{"formula": "Fe7Ga", "sg": "I4/mmm", "xc": "PBEsol+DMFT at 600 K with a fixed double counting", "share of the density of states projected onto magnetic ions at the poorer gap edge in dynamical mean-field theory (0 if there is no gap or a wide band sets it) [%]": 0.00, "mean persistent Fe moment (DMFT) [μB]": 1.74}
{"formula": "cubic In2O3", "experiment": "band gap 2.8 eV (cubic)", "xc": "G0W0@r²SCAN", "lowest direct QP gap from one-shot GW starting from r2SCAN [eV]": 2.85, "energy difference between the lowest direct and fundamental quasiparticle gaps (G₀W₀, r²SCAN starting point) [eV]": 0.00}
{"formula": "Ni4GeB", "sg": "P2_1/m, #11", "xc": "r2SCAN", "formation energy [eV atom⁻¹]": -0.22}
{"formula": "cotunnite-type BaBr2", "xc": "r²SCAN+rVV10", "net spin moment [μ_B/atom]": 0.00}
{"formula": "Co2MnAl", "sg": "Fm-3m", "xc": "r²SCAN, under hydrostatic pressure", "hydrostatic bulk modulus [GPa]": 195}
{"formula": "V4GaC3", "sg": "P63/mmc", "case": "(10-12) surface", "xc": "r2SCAN", "surface energy per unit area [J/m2]": 2.27}
{"formula": "BaAg2In5", "sg": "Immm, #71", "xc": "r2SCAN", "formation energy [eV atom⁻¹]": -0.31}
{"formula": "Sr2Ru2O7", "sg": "Fd-3m, #227", "xc": "r2SCAN", "atomic volume [Å^3/atom]": 12.9}
{"formula": "alacranite (As8S9)", "sg": "P2/c, #13", "case": "(001)-oriented surface", "xc": "r²SCAN+rVV10", "surface energy per unit area [J/m2]": 0.19}
{"formula": "SrFeSbO5(100) surface", "sg": "Pbam, #55", "xc": "r²SCAN+U", "surface energy per unit area [J/m2]": 0.77}
{"formula": "NaInO", "sg": "Cmcm, #63", "xc": "HSE06", "theoretical E_g [eV]": 0.00}
{"formula": "CoH6C4O6", "sg": "P21/c", "xc": "HSE06", "theoretical E_g [eV]": 4.73}
{"formula": "LaRu4P12", "sg": "Im-3, #204", "xc": "r2SCAN", "density [g cm⁻³]": 5.75, "energy relative to competing phases [meV per atom]": -9, "crystal binding energy relative to isolated atoms [eV atom⁻¹]": 4.88, "D(E_F) [per eV per atom]": 0.26}
{"formula": "Mg6SiO8", "sg": "Fm-3m, #225", "xc": "HSE06", "theoretical direct gap E_g^dir [eV]": 6.86}
{"formula": "LiAlSeS", "sg": "Pmm2", "xc": "r²SCAN+rVV10", "modulus of rigidity [GPa]": 22, "elastic modulus [GPa]": 58}
{"formula": "D019 Co3Pt", "xc": "r2SCAN", "formation energy [eV atom⁻¹]": -0.12}